According to rigid-ion Morse (force field), Ba3Ti2SnO9 [No. 65] (+0.75% (010) biaxial strain) has a V/N of 13.4 A^3/atom.
According to PET-MAD-S 1.6 (machine-learned potential), Hf4ZrN5 [No. 166] (-1% (0001) biaxial strain) has a V/N of 11.6 A^3/atom.
According to PET-OMat-S (machine-learned potential), kappa-Fe3AlC [Pm-3m] has a V/N of 10.4 A^3/atom.
According to MACE-MPA-0 (machine-learned potential), Pt2PdNiSi4 [No. 6] (at p = 15 GPa) has a V/N of 13.4 A^3/atom.